Computed values

formula	space group	case	method	remark	result	expt.
Mn$_3$Co$_3$GaPb	P4mm, #99	-	r²SCAN	doubtful: it includes the strain energy of another functional's geometry	formation energy 0.1 eV per atom	-
Zr6NiTe2	P-62m	-2.4% biaxial strain in the (10-10) plane	rSCAN	-	density of electronic states g(E) within roughly 0.2 eV on either side of the Fermi level 0.552 states/eV per atom; elastic strain energy 17.55 meV/atom; ⟨σ$_∥$⟩ (tension positive) -5.722 GPa	-
ZrNbFe2	Amm2	-	r²SCAN	-	ρ$_{calc}$ 8.214 g/cm3; average nearest-neighbour interatomic distance 2.507 angstrom; lattice constant a 4.179 angstrom; lattice parameter b 3.070 angstrom; c lattice constant 9.323 angstrom; ⟨d⟩ from the Fe site to its 9 NNs 2.631 angstrom	-
ordered Sn$_{0.5}$Si$_{0.5}$O$_2$	P2, #3	uniaxial [010] strain of +2%, laterally clamped	HSE06@PBE	-	calculated electronic band gap 4.0 eV	-
C15 ScAl$_2$	-	-	SCAN	-	density of electronic states g(E) within roughly 0.2 eV on either side of the Fermi level 0.571 states/eV per atom	-
HfWTi$_3$C$_5$	R3m, #160	(0001) in-plane biaxial strain of -1.5%	GGA-PBE	-	density of electronic states g(E) within roughly 0.2 eV on either side of the Fermi level 0.214 states/eV per atom; elastic strain energy 8.875 meV/atom; ⟨σ$_∥$⟩ (tension positive) -8.964 GPa	-
hcp Ag	P63/mmc	-	r²SCAN	-	density of electronic states g(E) within roughly 0.2 eV on either side of the Fermi level 0.277 states/eV per atom; mean Fermi velocity ⟨v$_F$⟩ 13.74 10⁵ m/s	-
WTeSe	-	sheet, +2.25% biaxial strain in its plane	GGA-PBEsol	without LO-TO splitting	highest optical phonon frequency at Γ 279 1/cm	-
CuO	-	sheet, +2.4% uniaxial strain in its plane, at right angles to a shortest lattice vector, other dimensions held	MACE-MPA-0 (machine-learned potential)	doubtful	elastic strain energy 6.742 meV/atom; uniaxial stress (tension positive) 2.270 N/m	-
w-aluminum nitride	-	cell parameters taken from WN	HSE	-	calculated electronic band gap 2.6 eV	unstrained AlN (wurtzite, P63mc): band gap 6.2 eV (298 K)
Zr$_2$CoAuSn$_2$	R3m, #160	-	MACE-MPA-0 (machine-learned potential)	-	average volume per atom 21 Å3/atom	-
Sr2HfRuO6	I4/m, tetragonal	biaxial ε_∥ = -1%, (001) plane	r²SCAN	-	density of electronic states g(E) within roughly 0.2 eV on either side of the Fermi level 0.266 states/eV per atom; spin polarization near E$_F$ -100 %; largest on-site spin moment 1.473 μ_B	-
rock-salt PbSe	Fm-3m	+3% uniaxial strain along [110]	DFT-LDA	-	calculated electronic band gap 0.0 eV	unstrained PbSe (rocksalt, Fm-3m): band gap 0.26 eV (direct)
calcite-type cobalt carbonate	-	-	DFT-LDA	not the ground state	largest on-site spin moment 2.538 μ_B	-
Nb$_4$C$_3$Si MAX phase	-	-	r²SCAN	doubtful	density of electronic states g(E) within roughly 0.4 eV on either side of the Fermi level 0.383 states/eV per atom	-
SnCd$_4$S$_4$Se	I-4m2, #119	-	GGA-PBE	-	conduction-band effective mass 0.20 m_0	-